Calculated properties

Formula, Symmetry, System, Functional, Result, measured
BaCaSn2O6, Amm2, -, r²SCAN, lowest Γ-point phonon frequency excluding acoustic modes (imaginary reported as negative) -78.26 cm⁻¹; one-third of the trace of the high-frequency dielectric tensor 4.044; orientationally averaged refractive index in the long-wavelength limit 2.011, -
Ru, -, -, GFN1-xTB (tight binding), lowest Γ-point phonon frequency excluding acoustic modes (imaginary reported as negative) 158.2 cm⁻¹, -
PbSi2, #119, on the lattice of SnSi2, MACE-MPA-0 (machine-learned potential), lowest Γ-point phonon frequency excluding acoustic modes (imaginary reported as negative) 46.12 cm⁻¹, -
RuTiO4, #113, -, r²SCAN, lowest Γ-point phonon frequency excluding acoustic modes (imaginary reported as negative) 105.6 cm⁻¹, -
Pb2NaCsBr6, #123, -, PBEsol, lowest Γ-point phonon frequency excluding acoustic modes (imaginary reported as negative) -77.02 cm⁻¹, -
CaCl2, #225, -, PBEsol, lowest Γ-point phonon frequency excluding acoustic modes (imaginary reported as negative) 159.1 cm⁻¹; one-third of the trace of the high-frequency dielectric tensor 3.223; orientationally averaged refractive index in the long-wavelength limit 1.795; signed birefringence (n_ε − n_ω) 0.000, "CaCl2 (hydrophilite, Pnnm): refractive index = 1.605 (at 589 nm)"
CoPdNi2, Pmm2, -, PBEsol, lowest Γ-point phonon frequency excluding acoustic modes (imaginary reported as negative) 113.2 cm⁻¹, -
SnTe2, -, sheet, r²SCAN+SOC, lowest Γ-point phonon frequency excluding acoustic modes (imaginary reported as negative) 71.17 cm⁻¹, -
HfV5CN5, #156, -, PET-OMAD-S (machine-learned potential), lowest Γ-point phonon frequency excluding acoustic modes (imaginary reported as negative) 90.97 cm⁻¹, -
ZrO2, #137, -, PBE, lowest Γ-point phonon frequency excluding acoustic modes (imaginary reported as negative) 73.19 cm⁻¹; one-third of the trace of the high-frequency dielectric tensor 5.486; orientationally averaged refractive index in the long-wavelength limit 2.342; signed birefringence (n_ε − n_ω) -0.158, "electronic permittivity = 4.9 (tetragonal, orientation average); ZrO2 (baddeleyite, P21/c): size of the birefringence = 0.07 (greatest minus least index); ZrO2 (tetragonal, P42/nmc): refractive index = 2.05 (film, visible region, approximate)"
InP, -, +2.4% uniaxial strain along [001], PBE+D3(BJ), lowest Γ-point phonon frequency excluding acoustic modes (imaginary reported as negative) 291.5 cm⁻¹, -
GaBP2, R3m, -4.5% biaxial strain in the (0001) plane, PET-OMat-S+D3(BJ) (machine-learned potential), lowest Γ-point phonon frequency excluding acoustic modes (imaginary reported as negative) 131.2 cm⁻¹, -